Computed values

Formula; Space group; System; experiment; Method; Result
RbHg2AlTe4; I222, No. 23; -; -; r2SCAN; "D_calc 5.576 g/cm3; mean nearest-neighbour (NN) spacing 2.799 Å; lattice parameter a 7.242 Å; unit-cell edge length b 8.887 Å; c-axis lattice parameter 9.476 Å; mean Al-site bond distance (CN = 4) 2.638 Å"
LaPt2Si2; I4/mmm, No. 139; -; -; PBEsol; "D_calc 10.86 g/cm3; mean nearest-neighbour (NN) spacing 2.609 Å; lattice parameter a 4.240 Å; c-axis lattice parameter 9.952 Å; mean La-site bond distance (CN = 16) 3.252 Å"
Rb2O; I4_1/amd, No. 141; -; Rb2O (cubic, Fm-3m): density = 4 g/cm³ (298 K); r2SCAN; "D_calc 3.671 g/cm3; mean nearest-neighbour (NN) spacing 2.748 Å; lattice parameter a 9.279 Å; c-axis lattice parameter 3.928 Å; mean Rb-site bond distance (CN = 2) 2.748 Å"
Y4SnPTe2; Imma; C2/m order with 46% unlike pairs; -; r2SCAN; "D_calc 5.619 g/cm3; mean nearest-neighbour (NN) spacing 2.965 Å; lattice parameter a 8.540 Å; unit-cell edge length b 8.654 Å; c-axis lattice parameter 12.16 Å"
MgAlInHfO6; R3, No. 146; -; -; r2SCAN; "D_calc 6.671 g/cm3; mean nearest-neighbour (NN) spacing 1.979 Å; lattice parameter a 5.193 Å; c-axis lattice parameter 14.09 Å; mean In-site bond distance (CN = 6) 2.189 Å"
La3RuIn; Fmmm, No. 69; -; -; r2SCAN; "D_calc 7.340 g/cm3; mean nearest-neighbour (NN) spacing 2.958 Å; lattice parameter a 6.934 Å; unit-cell edge length b 10.11 Å; c-axis lattice parameter 16.34 Å; d_avg (In site to first-shell neighbours) 2.804 Å"
FrKLaAgCl6; F-43m, No. 216; -; -; HSE06; "D_calc 3.579 g/cm3; mean nearest-neighbour (NN) spacing 2.981 Å; lattice parameter a 11.02 Å; mean La-site bond distance (CN = 6) 2.761 Å"
C6H5BrN2; P-1, No. 2; -; -; r²SCAN+D3(BJ); "D_calc 1.809 g/cm3; mean nearest-neighbour (NN) spacing 1.183 Å; lattice parameter a 6.460 Å; unit-cell edge length b 7.542 Å; c-axis lattice parameter 8.186 Å; d_avg (Br site to first-shell neighbours) 2.088 Å"
Pb4CuSe2Te3; I4mm, No. 107; -; -; r2SCAN; "D_calc 7.914 g/cm3; mean nearest-neighbour (NN) spacing 2.904 Å; lattice parameter a 4.419 Å; c-axis lattice parameter 30.80 Å; mean Cu-site bond distance (CN = 6) 2.950 Å"
CaSiP2O8; C2/c, No. 15; -; -; PBEsol; "D_calc 3.233 g/cm3; mean nearest-neighbour (NN) spacing 1.627 Å; lattice parameter a 15.53 Å; unit-cell edge length b 4.976 Å; c-axis lattice parameter 7.709 Å; β (conventional cell) 117.1 degrees"
MoAu2; Immm, No. 71; -; -; r2SCAN; "D_calc 16.36 g/cm3; mean nearest-neighbour (NN) spacing 2.783 Å; lattice parameter a 2.793 Å; unit-cell edge length b 4.178 Å; c-axis lattice parameter 8.521 Å; mean Au-site bond distance (CN = 12) 2.866 Å"
NbGeW2Si2; Amm2, No. 38; -; -; r2SCAN; "D_calc 10.86 g/cm3; mean nearest-neighbour (NN) spacing 2.576 Å; lattice parameter a 3.356 Å; unit-cell edge length b 4.287 Å; c-axis lattice parameter 12.53 Å; mean Nb-site bond distance (CN = 10) 2.728 Å"